DFT results

Task: estimate the r2SCAN+U shifted to the HSE06 gap result for USr2O4 [Pbam].
Answer: calculated E_onset − Eg 0.16 eV, E_onset (direct absorption, α = 10/μm) 3.18 eV, α at 589 nm (direct transitions only) 0.00 per μm and maximum theoretical PV efficiency for a 0.5-micrometer-thick absorber (direct absorption only) 13.5 %

Q: What does r2SCAN meta-GGA give for GaZn3Cu4Sr2 [P-4m2]?
A: The plasma energy ħω_p is 4.88 eV, the RMS Fermi velocity is 6.34 ×10⁵ m/s, the ρ0λ product is 14.2 ×10⁻¹⁶ Ω m², the minimum plasma frequency is 3.92 eV, the maximum plasma frequency is 5.30 eV and the best-axis ρλ is 11.8 ×10⁻¹⁶ Ω m².

Q: What does r2SCAN meta-GGA give for Rh5HfSc2Si2 [P4/mbm]?
A: The reflectivity (450 nm) is 45 %, the reflectivity (550 nm) is 43 %, the reflectivity (633 nm) is 48 % and the reflectivity (650 nm) is 49 %.

Q: What does r2SCAN+rVV10 give for Sr6AsN2I3 [C2/m]?
A: The EFG Vzz (As) is 3.47 ×10²¹ V/m², the η of the EFG at As is 0.06, the absolute value of the nuclear quadrupole coupling constant of arsenic is 26.1 MHz, the position of the highest-frequency peak in the arsenic NQR spectrum is 13.1 MHz, the EFG Vzz (N) is 0.99 ×10²¹ V/m² and the η of the EFG at N is 0.08.